Computed values

Calculations on an O atom (of a hydroxyl; neighbours In at 2.20 Å (which has 6 O), In at 2.22 Å (6 O), In at 2.22 Å (6 O); H at 0.982 Å; 0.98 Å from the defect) at interstitial H (charge +1; as a hydroxyl; nearest metals Zn at 2.4 Å, Zn at 2.4 Å, In at 2.7 Å, In at 2.7 Å and In at 2.7 Å) in low-density a-InGaZnO4 model with ρ = 5.24 g·cm⁻³ with r2SCAN ΔSCF (remark: a learned potential made the glass; without the cell's charged background, about 0.2 eV higher per unit of positive charge) yield an O 1s chemical shift in binding energy, referenced to the average of all O sites in the defect-free film of 1.36 eV.